Computed values

* Au2 Ba1 O4 in I41/a: r2SCAN avg. screening shift (O 1s) 0.72 eV
* Hf2PbC in P63/mmc: r2SCAN volume 18 Å³ per atom
* Cu2 Se3 Si1 in Imm2: r2SCAN+rVV10 B_0 76 GPa
* LuTe2 in P-3m1: rev-vdW-DF2 total magnetic moment per atom 0.0 Bohr magnetons per atom
* As4 Cd1 Si2 Zn1 in I-4: r2SCANh, of the electrons alone, at long wavelengths birefringence 0.005, index of refraction (n) 3.226
* Sr2PH in P21/c: r2SCAN+rVV10 total magnetic moment per atom 0.0 Bohr magnetons per atom
* Cs2 O6 Sb1 V1 in Pnma, temperature: 900, bands: hse06, doping: 19: r2SCAN's bands fitted to HSE06's (with spin-orbit coupling) signed HSE06+SOC energy gap of the underlying bands (negative = overlap) 4.44 eV
* defect chalcopyrite HgIn2Te4 in I-4: G₀W₀@r2SCAN (with r2SCAN's spin-orbit coupling added) calculated G0W0+SOC direct band gap 1.19 eV, smallest vertical gap minus band gap by single-shot GW including spin-orbit effects 0.00 eV
* B4 Sc1 Ti1 in Pmmm: r2SCAN volume 9 Å³ per atom
* Ga1 Pt1 (11-21) surface in P6/mmm: r2SCAN E_vac − E_F 4.6 eV
* CaAl2O4 in I-4: r2SCAN ΔH_f -3.2 eV per atom; vs lab value: CaAl2O4 (monoclinic, P21/c): formation enthalpy -2323 kJ/mol
* ordered Hg0.5Zn0.5Te in I-42d: HSE06+D3 calculated energy band gap 1.2 eV